[PBEsol (partly with r2SCAN force constants) + T-matrix and Boltzmann transport] wurtzite GaN [P63mc], interstitial Fe, charge +1, 3 unpaired electrons, no free-carrier scattering, 1e20 defects/cm³ (remark: the same calculation in r2SCAN missed its lab check on dopants that give free carriers; the defect's scattering is probably a little low; leaves out scattering by the defect's spin or reorientation): mean phonon-defect scattering rate from the force-constant change alone (1 THz) = 0.23 ns⁻¹, mean phonon-defect scattering rate from the force-constant change alone (1.5 THz) = 1.4 ns⁻¹, mean phonon-defect scattering rate from the force-constant change alone (2 THz) = 5.8 ns⁻¹, mean phonon-defect scattering rate from the force-constant change alone (3 THz) = 87 ns⁻¹, mean phonon-defect scattering rate from the force-constant change alone (4 THz) = 110 ns⁻¹, mean phonon-defect scattering rate from the force-constant change alone (6 THz) = 98 ns⁻¹